Q: What does r²SCAN+rVV10 give for the reaction butanal → C4H8O* (in which its C bonds to the surface's O) on monoclinic ZrO₂(-111), hydroxylated (4.5 bridging OH per nm²) (lateral cell area: 1.33 nm²)?
A: The length of the new C-O bond in the product is 1.49 Å.